Calculated properties

At the vdW-DF-C09 level, intermetallic Mn2Pt3Ni3 (P4mm) (ε_[100] = +3%, uniaxial) shows a magnetic moment of 1.1 μ_B/atom.
According to PBEsol, GaYN2 (gallium yttrium nitride) (R3m) has a density ρ of 5.311 g/cm3, a ⟨dNN⟩ of 2.027 angstrom, a cell parameter a of 3.439 angstrom, a c-axis length of 17.09 angstrom and a mean distance between the yttrium site and the 4 closest atoms of 2.197 angstrom.
At the revPBE level, ordered Si0.875Ge0.125 (P-43m) shows a calculated E_gap of 0.5 eV.
According to PBE, NbWRu2O8 (niobium tungsten ruthenium oxide) (P2/m) ((100)-plane biaxial strain: +1.6%, cell clamped out of plane) has a density of electronic states g(E) within roughly 0.4 eV on either side of the Fermi level of 0.610 states/eV per atom and a mean in-plane stress (negative in compression) of 6.972 GPa.
At the PBEsol level, Be2MgZn2O5 (Cm) (+3% biaxial strain in the (001) plane) shows a longest Zn bond length in the first coordination shell of 2.002 angstrom and a strain perpendicular to the (001) plane of -4.383 %.
At the PBE level, intermetallic RhCo2 (P-3m1) (under biaxial strain of +2% in the (0001) plane) shows a magnetic moment of 1.2 μ_B/atom.
According to PBEsol, KTaS3 (potassium tantalum sulfide) (R3m) (under 8 GPa) has a calculated E_gap of 0.0 eV.
At the GFN1-xTB (tight binding) level, SnGe4Si (P3m1) (under biaxial strain of -2.25% in the (11-20) plane) shows an atomic volume of 25 Å3/atom.
According to PET-MAD-S 1.6 (machine-learned potential), ordered Hf0.75Zr0.25O2 (I-42m) (ε_[001] = -3%, uniaxial) has a strain energy Es of 10.24 meV/atom and a tension-positive uniaxial stress of -10.22 GPa.
According to rSCAN, ordered Hf0.75Ti0.25Se2 (C2/m) (remark: doubtful: it includes the strain energy of another functional's geometry) has an E_form of -1.5 eV per atom.
According to AM05, HfW2MoO8 (hafnium tungsten molybdenum oxide) (P2/m) has a density of electronic states g(E) within roughly 0.4 eV on either side of the Fermi level of 0.389 states/eV per atom.
At the rigid-ion Morse (force field) level, ordered Ge0.25Si0.75O2 (C2/m) (under biaxial strain of -2.4% in the (001) plane) shows an atomic volume of 8 Å3/atom.
At the PBE level, TiMnCuP (titanium manganese copper phosphide) (I41/amd) shows a largest local magnetic moment (spin contribution) of 2.590 Bohr magnetons.
According to RPBE, an atomically thin sheet of GeSb2S4 (+0.5% equibiaxial in-plane strain) (remark: doubtful) has a valence band maximum below the vacuum level of 4.9 eV.
According to r2SCAN, RuCoNiSi6 (ruthenium cobalt nickel silicide) (I4mm) (under 6 GPa) has a density of electronic states g(E) within roughly 0.2 eV on either side of the Fermi level of 0.306 states/eV per atom.
At the LAK level, intermetallic CdAg (Pm-3m) shows an E_form of 0.0 eV per atom. In experiments on it, the formation enthalpy is -10.9 kJ/mol (298 K).